According to DFT (LDA), a Bi_Zn center in NTi2Zn MAX phase (1 in 8) has a density of states within about 0.4 eV of the Fermi energy of 0.497 states/eV per atom.
According to DFT-HSE06, a neutral V_In center (next to 1 N and 3 P) in monoclinic Al2In4N3P3 [Cm, monoclinic] (36-atom cell) has a density of states within about 0.4 eV of the Fermi energy of 0.078 states/eV per atom.
According to SCAN, a Ga_Cr center in cubic Cr3Ge [Pm-3n, cubic] (1 in 24) has a density of states within about 0.4 eV of the Fermi energy of 0.743 states/eV per atom.
According to SOGGA, Mg substituting for In in CuIn2Bi2 [C2/c] (1 in 12) has a density of states within about 0.4 eV of the Fermi energy of 0.390 states/eV per atom.
At the DFT-r2SCAN level, monoclinic Nb2PtSi2 [C2/m, monoclinic] (remark: doubtful: the average over energy may be far from the value at the Fermi level itself, and can even change the other way) shows a density of states within about 0.4 eV of the Fermi energy of 0.366 states/eV per atom.
According to DFT-HSE06, a C_N center in monoclinic BiCsN [C2/m, monoclinic] (1 in 8) has a density of states within about 0.4 eV of the Fermi energy of 0.337 states/eV per atom.
At the DFT-r2SCAN level, a neutral P-on-Pd antisite (site 2 of 2) in CaPd2P2 [P2/m] (30-atom cell) shows a density of states within about 0.4 eV of the Fermi energy of 0.328 states/eV per atom.
According to DFT-PBEsol, monoclinic FeNbTa2Zr2 [C2/m, monoclinic] has a density of states within about 0.4 eV of the Fermi energy of 0.874 states/eV per atom and a formation energy referenced to the R-3m phases of Zr2Nb3Fe and Zr2Ta3Fe of 0.309 meV/atom.
According to DFT-r2SCAN, orthorhombic PtSi2 [Pnnm, orthorhombic] (remark: doubtful: the k-mesh, or the interpolation on it, may be too coarse) has a density of states within about 0.4 eV of the Fermi energy of 0.302 states/eV per atom.
According to GAM, a Hf_Ti center (3-fold site) in C2Ti3Zn MAX phase (1 in 24) has a density of states within about 0.4 eV of the Fermi energy of 0.515 states/eV per atom.
According to DFT-HSE06, trigonal Ni3Si4Ti2 [P-3m1, trigonal] has a density of states within about 0.4 eV of the Fermi energy of 0.302 states/eV per atom.
At the r2SCAN+SOC level, hexagonal AuCu3 [P63/mmc, hexagonal] shows a density of states within about 0.4 eV of the Fermi energy of 0.311 states/eV per atom.
At the r2SCAN+SOC level, a neutral C vacancy in Zr2C [P-3m1] (27-atom cell) shows a density of states within about 0.4 eV of the Fermi energy of 0.794 states/eV per atom.
At the HISS level, Hf substituting for Ti (6-fold site) in Ti4C3Ge [P63/mmc] (12.5% Hf) shows a density of states within about 0.4 eV of the Fermi energy of 0.221 states/eV per atom.
According to DFT-PBEsol, an Y_Zr center in tetragonal SiZr2 [I4/mcm, tetragonal] (25% Y) has a density of states within about 0.4 eV of the Fermi energy of 0.898 states/eV per atom.
According to DFT-PBEsol, an Ag_Pd center (4-fold site) in tetragonal Al2LaPd2 [P4/nmm, tetragonal] (1 in 16) has a density of states within about 0.4 eV of the Fermi energy of 0.731 states/eV per atom.
According to r2SCAN+rVV10, hexagonal InMg2Ni3 [P63/mmc, hexagonal] has a density of states within about 0.4 eV of the Fermi energy of 0.653 states/eV per atom.
At the DFT-PBEsol level, rhombohedral Hf3N3Zr [R3m, rhombohedral] shows a density of states within about 0.4 eV of the Fermi energy of 0.435 states/eV per atom.
At the DFT-HSE06 level, triclinic CuSe2Te2 [P-1, triclinic] shows a density of states within about 0.4 eV of the Fermi energy of 0.301 states/eV per atom.
At the DFT-HSE06 level, a neutral Cu_Ag center in tetragonal AgCu2Mg [I-4m2, tetragonal] (32-atom cell) shows a density of states within about 0.4 eV of the Fermi energy of 0.232 states/eV per atom.
According to PBEsol+D3(BJ), hexagonal Al5Ba3 [P63/mmc, hexagonal] has a density of states within about 0.4 eV of the Fermi energy of 0.504 states/eV per atom.
At the HISS level, a W_V center (site 2 of 4) in monoclinic C8HfTa3V4 [Pm, monoclinic] (1 in 8) shows a density of states within about 0.4 eV of the Fermi energy of 0.291 states/eV per atom.
According to DFT-HSE06, orthorhombic PdPuZn [Imma, orthorhombic] has a density of states within about 0.4 eV of the Fermi energy of 0.571 states/eV per atom, a DOS spin polarization near EF of 6.33 % and a maximum atom-resolved spin moment of 5.063 Bohr magnetons.
At the optB88-vdW level, PdPt11Te6 [P1] (close pair) shows a density of states within about 0.4 eV of the Fermi energy of 0.464 states/eV per atom.